{"formula": "Ag₃Au₂CuSn₆", "sg": "R3̄", "xc": "PET-OMAD-S (machine-learned potential)", "remark": "doubtful: the cell and its end members may not have kept one structure", "energy of mixing from Au5CuSn6 and Ag5CuSn6 in the R-3 structure [meV/atom]": -15.16}